DFT results

r2SCAN meta-GGA predicts that Sr16Ru15O48 (space group P-1) has a modulus of rigidity (G) of 78 GPa and an E of 203 GPa.
r2SCAN meta-GGA predicts that ZrMoO5 (space group C2/c) has a modulus of rigidity (G) of 29 GPa and an E of 69 GPa.
r2SCAN meta-GGA gives D019 WIr3 a modulus of rigidity (G) of 209 GPa and an E of 531 GPa.
r2SCAN meta-GGA predicts that La4Al3O10 (space group I4/mmm) has a modulus of rigidity (G) of 113 GPa and an E of 284 GPa.